monoclinic Ga<sub>7</sub>P<sub>4</sub>AsSb<sub>2</sub> (space group Cm, monoclinic) | r2SCAN meta-GGA | calculated widest DOS gap near the Fermi level E<sub>F</sub>: 0.802 eV | calculated E<sub>LUMO</sub> − E<sub>HOMO</sub>: 0.802 eV
tetragonal BaLa<sub>2</sub>PdO<sub>5</sub> (space group P4/mbm, tetragonal), In-for-Pd substitution (InPd), substituted fraction x = 1/4 | SCAN+rVV10 (remark: doubtful) | calculated widest DOS gap near the Fermi level E<sub>F</sub>: 1.635 eV
rock-salt GaN (space group Fm-3m), Ge substituting for Ga, 1 in 27 | HSE06 hybrid DFT | calculated widest DOS gap near the Fermi level E<sub>F</sub>: 1.663 eV | calculated E<sub>LUMO</sub> − E<sub>HOMO</sub>: 0.000 eV; vs measured: undoped GaN (P63mc): band gap = 3.39 eV (bulk)
trigonal InGa<sub>6</sub>AlN<sub>8</sub> (space group P3m1, trigonal) | DFT-LDA | calculated widest DOS gap near the Fermi level E<sub>F</sub>: 0.950 eV | calculated E<sub>LUMO</sub> − E<sub>HOMO</sub>: 0.950 eV